Computed values

With r²SCAN + SOC, we obtain for electron carriers in Rb2Be2Si2O7 [Pnn2] a Seebeck coefficient at 900 K and a carrier concentration of 1e+18 cm⁻³ of -547 μV/K, a Seebeck coefficient at 900 K and a carrier concentration of 1e+19 cm⁻³ of -350 μV/K and a Seebeck coefficient at 900 K and a carrier concentration of 1e+20 cm⁻³ of -167 μV/K.
Calculations on electron carriers in LaSiO3F [P-62c] with r²SCAN + SOC (remark: The electrons are so heavy that they may hop rather than move in bands, which the calculation assumes) yield a Seebeck coefficient at 900 K and a carrier concentration of 1e+18 cm⁻³ of -935 μV/K, a Seebeck coefficient at 900 K and a carrier concentration of 1e+19 cm⁻³ of -737 μV/K, a Seebeck coefficient at 900 K and a carrier concentration of 1e+20 cm⁻³ of -538 μV/K and a Seebeck coefficient at 900 K and a carrier concentration of 1e+21 cm⁻³ of -339 μV/K.
With r²SCAN + SOC, we obtain for positive charge carriers (holes) in SrLaAuTe2Se [Cmcm] (remark: The undoped crystal's own electrons and holes change the coefficient by 10 μV/K or more up to 10¹⁸ per cm³ at 900 K, and the second set's often at heavier doping and lower temperature too. Those values hang on the gap, and on giving electrons and holes the same relaxation time. r2SCAN usually makes a gap too narrow. HSE06 gives these bands a gap of 1.34 eV) a Seebeck coefficient at 900 K and a carrier concentration of 1e+18 cm⁻³ of 607 μV/K, a Seebeck coefficient at 900 K and a carrier concentration of 1e+19 cm⁻³ of 437 μV/K, a Seebeck coefficient at 900 K and a carrier concentration of 1e+20 cm⁻³ of 250 μV/K and a Seebeck coefficient at 900 K and a carrier concentration of 1e+21 cm⁻³ of 106 μV/K.
Calculations on positive charge carriers (holes) in epsilon-molybdenum trioxide with HSE06 + SOC yield a Seebeck coefficient at 900 K and a carrier concentration of 1e+18 cm⁻³ of 779 μV/K, a Seebeck coefficient at 900 K and a carrier concentration of 1e+19 cm⁻³ of 580 μV/K, a Seebeck coefficient at 900 K and a carrier concentration of 1e+20 cm⁻³ of 382 μV/K and a Seebeck coefficient at 900 K and a carrier concentration of 1e+21 cm⁻³ of 188 μV/K.
With r²SCAN + SOC, we obtain for positive charge carriers (holes) in calcium scandate [Cmcm] a Seebeck coefficient at 900 K and a carrier concentration of 1e+18 cm⁻³ of 782 μV/K, a Seebeck coefficient at 900 K and a carrier concentration of 1e+19 cm⁻³ of 584 μV/K, a Seebeck coefficient at 900 K and a carrier concentration of 1e+20 cm⁻³ of 386 μV/K and a Seebeck coefficient at 900 K and a carrier concentration of 1e+21 cm⁻³ of 198 μV/K.
Calculations on positive charge carriers (holes) in Ca5Ga2Sb6 [Pbam] with r²SCAN + SOC (remark: The undoped crystal's own electrons and holes change the coefficient by 10 μV/K or more up to 10¹⁹ per cm³ at 300 K, up to 10²⁰ at 600 K and up to 10²⁰ at 900 K, and the second set's often at heavier doping and lower temperature too. Those values, of which some even have their sign reversed, hang on the gap, and on giving electrons and holes the same relaxation time. r2SCAN usually makes a gap too narrow. HSE06 gives these bands a gap of 0.30 eV) yield a Seebeck coefficient at 900 K and a carrier concentration of 1e+18 cm⁻³ of -10 μV/K, a Seebeck coefficient at 900 K and a carrier concentration of 1e+19 cm⁻³ of 2 μV/K, a Seebeck coefficient at 900 K and a carrier concentration of 1e+20 cm⁻³ of 95 μV/K and a Seebeck coefficient at 900 K and a carrier concentration of 1e+21 cm⁻³ of 38 μV/K.
With r²SCAN + SOC, we obtain for electrons in MgTa2N4 [Cmcm] (remark: The undoped crystal's own electrons and holes change the coefficient by 10 μV/K or more up to 10¹⁸ per cm³ at 900 K, and the second set's often at heavier doping and lower temperature too. Those values hang on the gap, and on giving electrons and holes the same relaxation time. r2SCAN usually makes a gap too narrow. HSE06 gives these bands a gap of 1.29 eV) a Seebeck coefficient at 900 K and a carrier concentration of 1e+18 cm⁻³ of -360 μV/K, a Seebeck coefficient at 900 K and a carrier concentration of 1e+19 cm⁻³ of -428 μV/K, a Seebeck coefficient at 900 K and a carrier concentration of 1e+20 cm⁻³ of -242 μV/K and a Seebeck coefficient at 900 K and a carrier concentration of 1e+21 cm⁻³ of -91 μV/K.
Calculations on electron carriers in germanium difluoride [P212121] with HSE06 + SOC yield a Seebeck coefficient at 900 K and a carrier concentration of 1e+18 cm⁻³ of -732 μV/K, a Seebeck coefficient at 900 K and a carrier concentration of 1e+19 cm⁻³ of -534 μV/K, a Seebeck coefficient at 900 K and a carrier concentration of 1e+20 cm⁻³ of -339 μV/K and a Seebeck coefficient at 900 K and a carrier concentration of 1e+21 cm⁻³ of -166 μV/K.
With HSE06 + SOC, we obtain for electron carriers in InGa3N4 [Cm] a Seebeck coefficient at 900 K and a carrier concentration of 1e+18 cm⁻³ of -413 μV/K, a Seebeck coefficient at 900 K and a carrier concentration of 1e+19 cm⁻³ of -222 μV/K and a Seebeck coefficient at 900 K and a carrier concentration of 1e+20 cm⁻³ of -79 μV/K.
Calculations on holes in TmH3 [P-3c1] with r²SCAN + SOC (remark: The undoped crystal's own electrons and holes change the coefficient by 10 μV/K or more up to 10¹⁹ per cm³ at 300 K, up to 10²⁰ at 600 K and up to 10²⁰ at 900 K, and the second set's often at heavier doping and lower temperature too. Those values hang on the gap, and on giving electrons and holes the same relaxation time. r2SCAN can close a real gap. In the DFT code and without spin-orbit coupling, HSE06 gives these bands a gap of 0.12 eV) yield a Seebeck coefficient at 900 K and a carrier concentration of 1e+18 cm⁻³ of 10 μV/K, a Seebeck coefficient at 900 K and a carrier concentration of 1e+19 cm⁻³ of 19 μV/K and a Seebeck coefficient at 900 K and a carrier concentration of 1e+20 cm⁻³ of 79 μV/K.
Calculations on electron carriers in SbOF3 [P-1] with HSE06 + SOC yield a Seebeck coefficient at 900 K and a carrier concentration of 1e+18 cm⁻³ of -591 μV/K, a Seebeck coefficient at 900 K and a carrier concentration of 1e+19 cm⁻³ of -394 μV/K, a Seebeck coefficient at 900 K and a carrier concentration of 1e+20 cm⁻³ of -205 μV/K and a Seebeck coefficient at 900 K and a carrier concentration of 1e+21 cm⁻³ of -62 μV/K.
With HSE06 + SOC, we obtain for electron carriers in Ag2Ga2Te3S [C2] a Seebeck coefficient at 900 K and a carrier concentration of 1e+18 cm⁻³ of -385 μV/K, a Seebeck coefficient at 900 K and a carrier concentration of 1e+19 cm⁻³ of -201 μV/K and a Seebeck coefficient at 900 K and a carrier concentration of 1e+20 cm⁻³ of -93 μV/K.
With HSE06 + SOC, we obtain for positive charge carriers (holes) in Ba6TeSe3S2 [C2/m] a Seebeck coefficient at 900 K and a carrier concentration of 1e+18 cm⁻³ of 613 μV/K, a Seebeck coefficient at 900 K and a carrier concentration of 1e+19 cm⁻³ of 416 μV/K, a Seebeck coefficient at 900 K and a carrier concentration of 1e+20 cm⁻³ of 226 μV/K and a Seebeck coefficient at 900 K and a carrier concentration of 1e+21 cm⁻³ of 89 μV/K.
With HSE06 + SOC, we obtain for positive charge carriers (holes) in SrTe2 [I4/mcm] a Seebeck coefficient at 900 K and a carrier concentration of 1e+18 cm⁻³ of 296 μV/K, a Seebeck coefficient at 900 K and a carrier concentration of 1e+19 cm⁻³ of 339 μV/K and a Seebeck coefficient at 900 K and a carrier concentration of 1e+20 cm⁻³ of 164 μV/K.
With r²SCAN + SOC, we obtain for electrons in BaNbVO6 [P3] (remark: The electrons are so heavy that they may hop rather than move in bands, which the calculation assumes) a Seebeck coefficient at 900 K and a carrier concentration of 1e+18 cm⁻³ of -894 μV/K, a Seebeck coefficient at 900 K and a carrier concentration of 1e+19 cm⁻³ of -696 μV/K, a Seebeck coefficient at 900 K and a carrier concentration of 1e+20 cm⁻³ of -497 μV/K and a Seebeck coefficient at 900 K and a carrier concentration of 1e+21 cm⁻³ of -299 μV/K.
Calculations on electrons in Cu3AsSe3S [Cm] with r²SCAN + SOC (remark: The undoped crystal's own electrons and holes change the coefficient by 10 μV/K or more up to 10²¹ per cm³ at 300 K, up to 10²¹ at 600 K and up to 10²¹ at 900 K, and the second set's often at heavier doping and lower temperature too. Those values, of which some even have their sign reversed, hang on the overlap, and on giving electrons and holes the same relaxation time. r2SCAN can close a real gap. HSE06 gives these bands no gap) yield a Seebeck coefficient at 900 K and a carrier concentration of 1e+18 cm⁻³ of 47 μV/K, a Seebeck coefficient at 900 K and a carrier concentration of 1e+19 cm⁻³ of 47 μV/K, a Seebeck coefficient at 900 K and a carrier concentration of 1e+20 cm⁻³ of 44 μV/K and a Seebeck coefficient at 900 K and a carrier concentration of 1e+21 cm⁻³ of 7 μV/K.
Calculations on electrons in wurtzite AlSb [P63mc] with r²SCAN + SOC yield a Seebeck coefficient at 900 K and a carrier concentration of 1e+18 cm⁻³ of -730 μV/K, a Seebeck coefficient at 900 K and a carrier concentration of 1e+19 cm⁻³ of -536 μV/K, a Seebeck coefficient at 900 K and a carrier concentration of 1e+20 cm⁻³ of -339 μV/K and a Seebeck coefficient at 900 K and a carrier concentration of 1e+21 cm⁻³ of -149 μV/K.
Calculations on electron carriers in lanthanum dioxymonocyanamide [P-3m1] with HSE06 + SOC yield a Seebeck coefficient at 900 K and a carrier concentration of 1e+18 cm⁻³ of -759 μV/K, a Seebeck coefficient at 900 K and a carrier concentration of 1e+19 cm⁻³ of -560 μV/K, a Seebeck coefficient at 900 K and a carrier concentration of 1e+20 cm⁻³ of -363 μV/K and a Seebeck coefficient at 900 K and a carrier concentration of 1e+21 cm⁻³ of -169 μV/K.
With r²SCAN + SOC, we obtain for positive charge carriers (holes) in Sr3Rh8B6 [Fmmm] (remark: The undoped crystal's own electrons and holes change the coefficient by 10 μV/K or more up to 10²¹ per cm³ at 300 K, up to 10²¹ at 600 K and up to 10²¹ at 900 K, and the second set's often at heavier doping and lower temperature too. Those values, of which some even have their sign reversed, hang on the overlap, and on giving electrons and holes the same relaxation time. r2SCAN can close a real gap. HSE06 gives these bands no gap) a Seebeck coefficient at 900 K and a carrier concentration of 1e+18 cm⁻³ of 2 μV/K, a Seebeck coefficient at 900 K and a carrier concentration of 1e+19 cm⁻³ of 2 μV/K, a Seebeck coefficient at 900 K and a carrier concentration of 1e+20 cm⁻³ of 2 μV/K and a Seebeck coefficient at 900 K and a carrier concentration of 1e+21 cm⁻³ of -4 μV/K.
With HSE06 + SOC, we obtain for positive charge carriers (holes) in Ba2SiP2 [P21/c] a Seebeck coefficient at 900 K and a carrier concentration of 1e+18 cm⁻³ of 151 μV/K, a Seebeck coefficient at 900 K and a carrier concentration of 1e+19 cm⁻³ of 425 μV/K, a Seebeck coefficient at 900 K and a carrier concentration of 1e+20 cm⁻³ of 250 μV/K and a Seebeck coefficient at 900 K and a carrier concentration of 1e+21 cm⁻³ of 100 μV/K.
Calculations on electrons in HfZr3O8 [I-42m] with HSE06 + SOC yield a Seebeck coefficient at 900 K and a carrier concentration of 1e+18 cm⁻³ of -676 μV/K, a Seebeck coefficient at 900 K and a carrier concentration of 1e+19 cm⁻³ of -478 μV/K, a Seebeck coefficient at 900 K and a carrier concentration of 1e+20 cm⁻³ of -290 μV/K and a Seebeck coefficient at 900 K and a carrier concentration of 1e+21 cm⁻³ of -156 μV/K.
Calculations on electron carriers in MoAl3 [C2/m] with r²SCAN + SOC (remark: The undoped crystal's own electrons and holes change the coefficient by 10 μV/K or more up to 10¹⁹ per cm³ at 300 K, up to 10²⁰ at 600 K and up to 10²⁰ at 900 K, and the second set's often at heavier doping and lower temperature too. Those values hang on the overlap, and on giving electrons and holes the same relaxation time. HSE06 gives these bands a gap of 0.09 eV) yield a Seebeck coefficient at 900 K and a carrier concentration of 1e+18 cm⁻³ of -81 μV/K, a Seebeck coefficient at 900 K and a carrier concentration of 1e+19 cm⁻³ of -84 μV/K, a Seebeck coefficient at 900 K and a carrier concentration of 1e+20 cm⁻³ of -104 μV/K and a Seebeck coefficient at 900 K and a carrier concentration of 1e+21 cm⁻³ of -106 μV/K.
With r²SCAN + SOC, we obtain for electrons in CaCuScSe3 [P21/m] (remark: The undoped crystal's own electrons and holes change the coefficient by 10 μV/K or more up to 10¹⁸ per cm³ at 600 K and up to 10¹⁹ at 900 K, and the second set's often at heavier doping and lower temperature too. Those values hang on the gap, and on giving electrons and holes the same relaxation time. r2SCAN usually makes a gap too narrow. HSE06 gives these bands a gap of 1.21 eV) a Seebeck coefficient at 900 K and a carrier concentration of 1e+18 cm⁻³ of -138 μV/K, a Seebeck coefficient at 900 K and a carrier concentration of 1e+19 cm⁻³ of -298 μV/K, a Seebeck coefficient at 900 K and a carrier concentration of 1e+20 cm⁻³ of -206 μV/K and a Seebeck coefficient at 900 K and a carrier concentration of 1e+21 cm⁻³ of -60 μV/K.
Calculations on electron carriers in Mg3HgSe4 [P-43m] with r²SCAN + SOC yield a Seebeck coefficient at 900 K and a carrier concentration of 1e+18 cm⁻³ of -422 μV/K, a Seebeck coefficient at 900 K and a carrier concentration of 1e+19 cm⁻³ of -233 μV/K and a Seebeck coefficient at 900 K and a carrier concentration of 1e+20 cm⁻³ of -98 μV/K.